HgBeTe2 (P-4m2) / r2SCAN / heat of formation: -0.3 eV atom⁻¹